Computed values

DFT-PBE gives Y2GeSiO7 (Cm) ((010)-plane biaxial strain: -1.5%) a theoretical band gap of 4.45 eV.

DFT-HSE06 gives B2NAs (P3m1) a theoretical band gap of 0.27 eV.